RPA+ on HSE06's orbitals predicts that vacancy-mediated Ca diffusion on the Al sublattice in corundum Al$_{2}$O$_{3}$ (net charge -4) (remark: 2 of the search's elastic bands or relaxations gave no result, which could hide a lower path; The guest and the vacancy have formal charges of one sign, so they may repel, and be kept together only by the definition; this method missed its lab check) has a migration barrier (within the (0 0 1) plane) of 2.63 eV.

r²SCAN predicts that $\mathrm{Na_{i}}$ diffusion in ZnO (singly positive) (remark: this method missed its lab check) has a migration barrier (within the (0 0 1) plane) of 0.94 eV.

HSE predicts that Ti migration by the vacancy mechanism in BN [F-43m] (zinc-blende, on B's site, paired with a vacancy of B, charge -2) has a migration barrier (in all three dimensions) of 5.04 eV.

HSE predicts that Cl migration by the vacancy mechanism in ZrO2 (monoclinic, on O's site, paired with a vacancy of O, charge +3) (remark: this method missed its lab check) has a migration barrier (within the (1 0 0) plane) of 1.96 eV.

r²SCAN predicts that $\mathrm{H_{i}}$ diffusion in anatase TiO$_{2}$ [I4$_{1}$/amd, tetragonal] (singly positive) has a migration barrier (within the (0 0 1) plane) of 0.50 eV and a upper bound on the migration barrier (in all three dimensions) of 1.10 eV.

RPA+ on r2SCAN's orbitals gives vacancy-mediated Ti diffusion on the Hf sublattice in polar orthorhombic HfO$_{2}$ (net charge -4) (remark: this method missed its lab check) a migration barrier (along [0 0 1]) of 2.50 eV.

r²SCAN gives $\mathrm{Zn_{i}}$ diffusion in α-quartz GeO$_{2}$ [P3$_{1}$21, trigonal] (doubly positive) a migration barrier (along [0 0 1]) of 0.20 eV and a upper bound on the migration barrier (in all three dimensions) of 1.42 eV.

r²SCAN predicts that $\mathrm{Al_{i}}$ diffusion in ZnTe (triply positive) (remark: In r2SCAN a form with the displaced host atom further from the guest, or the host further rearranged, lies up to 0.5 eV below the lowest compact form; this method missed its lab check) has a migration barrier (in all three dimensions) of 0.91 eV.

r2SCAN on a learned potential's paths gives O diffusion via vacancies in ZnGa$_{2}$O$_{4}$ spinel (ion charge: -2, path: the easiest) a migration barrier of 1.24 eV.

r²SCAN gives vacancy-mediated S diffusion on the O sublattice in wurtzite BeO [P6$_{3}$mc, hexagonal] (doubly positive) a migration barrier (within the (0 0 1) plane) of 2.56 eV, a top of the highest hop in which the guest moves of 1.01 eV and a upper bound on the migration barrier (in all three dimensions) of 2.82 eV.

r²SCAN predicts that Ru migration by the interstitial mechanism in Y2O3 [Ia-3] (bixbyite, charge +1, unpaired electrons: 1) (remark: If the spin changes on the way, to 3 unpaired electrons, the barrier in r2SCAN could be as low as 2.10 eV; If the spin changes on the way, to 3 unpaired electrons, the barrier in HSE06 could be as low as 2.14 eV) has a migration barrier (in all three dimensions) of 2.27 eV.

CCSD(T) embedded in RPA+ gives $\mathrm{In_{i}}$ diffusion in zinc-blende ZnS (triply positive) (remark: In r2SCAN a form with the displaced host atom further from the guest, or the host further rearranged, lies up to 0.3 eV below the lowest compact form; this method missed its lab check) a migration barrier (in all three dimensions) of 1.63 eV.

RPA+ on r2SCAN's orbitals predicts that Si migration by the vacancy mechanism in GaP (zinc-blende, on Ga's site, paired with a vacancy of Ga, charge -2) (remark: this method missed its lab check) has a migration barrier (in all three dimensions) of 2.57 eV.

r²SCAN gives $\mathrm{Al_{i}}$ diffusion in orthorhombic YF$_{3}$ [Pnma, orthorhombic] (triply positive) a migration barrier (along [0 1 0]) of 2.19 eV and a upper bound on the migration barrier (in all three dimensions) of 2.50 eV.

RPA+ on HSE06's orbitals predicts that Be migration by the vacancy mechanism in La2O3 (hexagonal, on La's site, paired with a vacancy of La, charge -4) (remark: The guest and the vacancy have formal charges of one sign, so they may repel, and be kept together only by the definition; In earlier runs, with structures that HSE06 relaxed itself, its barrier was 0.81 eV, so r2SCAN's may not suit this or the later methods; this method missed its lab check) has a migration barrier (within the (0 0 1) plane) of 1.09 eV.

r²SCAN predicts that Si migration by the interstitial mechanism in SnO2 [P42/mnm] (rutile, charge +4) (remark: In r2SCAN a form with the displaced host atom further from the guest, or the host further rearranged, lies up to 0.2 eV below the lowest compact form) has a migration barrier (along [0 0 1]) of 0.24 eV and a upper bound on the migration barrier (in all three dimensions) of 2.68 eV.

HSE gives $\mathrm{Ar_{i}}$ diffusion in β-Si$_{3}$N$_{4}$ (net charge 0) (remark: this method missed its lab check) a migration barrier (along [0 0 1]) of 0.05 eV.

HSE gives vacancy-mediated Y diffusion on the Ga sublattice in GaN (triply negative) (remark: this method missed its lab check) a migration barrier (within the (0 0 1) plane) of 2.52 eV.

r²SCAN gives $\mathrm{Fe_{i}}$ diffusion in bulk 2H-WS$_{2}$ (singly positive, unpaired electrons: 3) (remark: this method missed its lab check) a migration barrier (within the (0 0 1) plane) of 0.49 eV.

RPA+ on HSE06's orbitals gives $\mathrm{Na_{i}}$ diffusion in zinc-blende BAs (singly positive) (remark: this method missed its lab check) a migration barrier (in all three dimensions) of 1.99 eV.

r²SCAN predicts that Pt migration by the vacancy mechanism in CoSi2 [Fm-3m] (fluorite-type, on Co's site, paired with a vacancy of Co) has a migration barrier (in all three dimensions) of 2.98 eV.

RPA+ on HSE06's orbitals gives $\mathrm{H_{i}}$ diffusion in GaAs (singly positive) a migration barrier (in all three dimensions) of 0.72 eV.

r²SCAN gives $\mathrm{Pt_{i}}$ diffusion in 4H-SiC (net charge 0) (remark: this method missed its lab check) a migration barrier (within the (0 0 1) plane) of 0.87 eV.

RPA+ on r2SCAN's orbitals gives vacancy-mediated Si diffusion on the In sublattice in bixbyite In$_{2}$O$_{3}$ (doubly negative) (remark: this method missed its lab check) a migration barrier (in all three dimensions) of 2.09 eV.